DFT results

1. ordered Ta0.75Nb0.25B (#221): WC (remark: doubtful: it includes the strain energy of another functional's geometry) mixing enthalpy with respect to Fm-3m TaB and Fm-3m NbB -1.502 meV/atom